## BaPt2B2 (I4/mmm)
LDA results
V/N: 16.8 Å³ per atom

## Al2MnGeO6 (R3)
r2SCAN+U results
V/N: 9.4 Å³ per atom